DFT results

DFT-PBE gives trigonal Ir1 Pt1 Sn2 (P-3m1) a magnetic moment of 0.00 μB/atom. DFT (r2SCAN) predicts that orthorhombic lanthanum monosilicide (LaSi) (Cmcm) has a largest site-resolved magnetic moment of 0.16 Bohr magnetons, a magnetization of 0.00 T, an abs(P(E_F)) of 0.0 % and a lowest energy among non-FM spin configurations, referenced to FM of -13.9 meV per magnetic atom.